DFT results

Compound	Symmetry	Theory	Remark	Result	experimental value
murdochite-type Ni₆MnO₈	-	r²SCAN+U	the magnetic order is undecided	highest magnetic moment on any atom 2.67 μ_B; magnetisation μ_0M 0.24 T; energy advantage of parallel spin alignment over the best alternative arrangement -93 meV per magnetic atom	-
Mg₄VO₅	I4/m, tetragonal	r²SCAN+U	-	highest magnetic moment on any atom 2.20 μ_B; magnetisation μ_0M 0.00 T; energy advantage of parallel spin alignment over the best alternative arrangement -41 meV per magnetic atom	-
Ni₃Pt₄Ga	I4/mmm, tetragonal	r²SCAN	-	highest magnetic moment on any atom 0.97 μ_B; magnetisation μ_0M 0.37 T; magnitude of the spin polarisation of the Fermi-level density of states 57 %; energy advantage of parallel spin alignment over the best alternative arrangement 9 meV per magnetic atom	-
YCo₂Ga₃	Cmcm, orthorhombic	r²SCAN	-	highest magnetic moment on any atom 0.88 μ_B; magnetisation μ_0M 0.00 T; magnitude of the spin polarisation of the Fermi-level density of states 0.00 %; energy advantage of parallel spin alignment over the best alternative arrangement -15 meV per magnetic atom	-
Sr₂GdIrO₆	C2/m, monoclinic	r²SCAN	-	highest magnetic moment on any atom 6.81 μ_B; magnetisation μ_0M 0.42 T; energy advantage of parallel spin alignment over the best alternative arrangement -39 meV per magnetic atom	-
V₆MnGa	P4/mmm, tetragonal	r²SCAN	-	highest magnetic moment on any atom 1.82 μ_B; magnetisation μ_0M 0.15 T; magnitude of the spin polarisation of the Fermi-level density of states 40 %; energy advantage of parallel spin alignment over the best alternative arrangement 9 meV per magnetic atom	-
CsCl-type LaCd	Pm-3m	r²SCAN	-	highest magnetic moment on any atom 0.20 μ_B; magnetisation μ_0M 0.09 T; magnitude of the spin polarisation of the Fermi-level density of states 33 %; energy advantage of parallel spin alignment over the best alternative arrangement 14 meV per magnetic atom	-
CeCoGe2	Cmcm	r²SCAN	-	highest magnetic moment on any atom 0.84 μ_B; magnetisation μ_0M 0.00 T; magnitude of the spin polarisation of the Fermi-level density of states 0.00 %; energy advantage of parallel spin alignment over the best alternative arrangement -16 meV per magnetic atom	-
ZnMnCr₄S₈	F-43m, cubic	r²SCAN	-	highest magnetic moment on any atom 4.07 μ_B; magnetisation μ_0M 0.32 T; energy advantage of parallel spin alignment over the best alternative arrangement -3 meV per magnetic atom	-
Cu₂NiSiO₅	P1, triclinic	r²SCAN+U	-	highest magnetic moment on any atom 1.69 μ_B; magnetisation μ_0M 0.23 T	-
CsTlNiF₆	Imma, orthorhombic	r²SCAN+U	-	highest magnetic moment on any atom 1.73 μ_B; magnetisation μ_0M 0.00 T; energy advantage of parallel spin alignment over the best alternative arrangement -22 meV per magnetic atom	-
Li₂RuO₃	C2/m, monoclinic	r²SCAN	the magnetic order is undecided	highest magnetic moment on any atom 0.58 μ_B; magnetisation μ_0M 0.00 T; magnitude of the spin polarisation of the Fermi-level density of states 0.00 %; energy advantage of parallel spin alignment over the best alternative arrangement -1 meV per magnetic atom	-
Mn₃Co₂RuAs₃	Amm2, orthorhombic	r²SCAN	-	highest magnetic moment on any atom 3.76 μ_B; magnetisation μ_0M 1.19 T; magnitude of the spin polarisation of the Fermi-level density of states 13 %; energy advantage of parallel spin alignment over the best alternative arrangement 8 meV per magnetic atom	-
inverse spinel NiFe₂O₄	Imma, orthorhombic	r²SCAN	-	highest magnetic moment on any atom 3.82 μ_B; magnetisation μ_0M 0.33 T; energy advantage of parallel spin alignment over the best alternative arrangement -299 meV per magnetic atom	NiFe2O4 (inverse spinel, Fd-3m): ordered moment = 4.86 μB (for Fe, tetrahedral A site, neutron diffraction); NiFe2O4 (spinel, Fd-3m): saturation magnetisation = 0.339 T (290 K)
BaRuO₄	P2₁/c, monoclinic	r²SCAN	-	highest magnetic moment on any atom 0.79 μ_B; magnetisation μ_0M 0.00 T; energy advantage of parallel spin alignment over the best alternative arrangement -5 meV per magnetic atom	-
Sr₂V₃O₉	Cc, monoclinic	r²SCAN+U	-	highest magnetic moment on any atom 0.71 μ_B; magnetisation μ_0M 0.00 T; energy advantage of parallel spin alignment over the best alternative arrangement -4 meV per magnetic atom	-
Ti₄Ni₃Ga	R-3m, rhombohedral	r²SCAN	the magnetic order is undecided	highest magnetic moment on any atom 0.72 μ_B; magnetisation μ_0M 0.00 T; magnitude of the spin polarisation of the Fermi-level density of states 0.00 %; energy advantage of parallel spin alignment over the best alternative arrangement -5 meV per magnetic atom	-
Co₂Pt	Pnma, orthorhombic	r²SCAN	-	highest magnetic moment on any atom 2.13 μ_B; magnetisation μ_0M 1.32 T; magnitude of the spin polarisation of the Fermi-level density of states 72 %; energy advantage of parallel spin alignment over the best alternative arrangement 127 meV per magnetic atom	-
NaNdFeWO₆	P2₁, monoclinic	r²SCAN	4f moments left out; the magnetic order is undecided	highest magnetic moment on any atom 3.45 μ_B; magnetisation μ_0M 0.39 T; energy advantage of parallel spin alignment over the best alternative arrangement 0.0 meV per magnetic atom	-
ThCo₂Sn₂	P4/nmm, tetragonal	r²SCAN	-	highest magnetic moment on any atom 1.35 μ_B; magnetisation μ_0M 0.00 T; magnitude of the spin polarisation of the Fermi-level density of states 0.00 %	-
CaPb₂RuO₆	P2₁/c, monoclinic	r²SCAN	-	highest magnetic moment on any atom 1.21 μ_B; magnetisation μ_0M 0.17 T; magnitude of the spin polarisation of the Fermi-level density of states 100 %; energy advantage of parallel spin alignment over the best alternative arrangement 6 meV per magnetic atom	-
Mg₂V₃O₈	P6₃mc, hexagonal	r²SCAN+U	the magnetic order is undecided	highest magnetic moment on any atom 0.81 μ_B; magnetisation μ_0M 0.26 T; energy advantage of parallel spin alignment over the best alternative arrangement 0.0 meV per magnetic atom	-
AcMn₂O₆	P-31m, trigonal	r²SCAN	-	highest magnetic moment on any atom 2.26 μ_B; magnetisation μ_0M 0.51 T; magnitude of the spin polarisation of the Fermi-level density of states 100 %; energy advantage of parallel spin alignment over the best alternative arrangement 18 meV per magnetic atom	-
Co4ZnSi3	R3	r²SCAN	-	highest magnetic moment on any atom 0.69 μ_B; magnetisation μ_0M 0.29 T; magnitude of the spin polarisation of the Fermi-level density of states 44 %; energy advantage of parallel spin alignment over the best alternative arrangement 27 meV per magnetic atom	-